Calculated properties

Compound & Symmetry & System & Functional & Remark & Surface energy [J/m^2] \\
\hline
ordered Ge$_{0.5}$Si$_{0.5}$C (11$\bar{2}$0) surface & #160 & film thickness 7.9 Å & SCAN & doubtful: it includes the strain energy of another functional's geometry & 2.14 \\